Simulation summary

According to r2SCAN+U, MoO3 (space group R3c, no. 161) has a shear modulus G of 28 GPa and a Young's modulus of 67 GPa. According to r²SCAN, Ca7Mn16BeAs16 (space group Pm, no. 6) has a shear modulus G of 37 GPa and a Young's modulus of 92 GPa.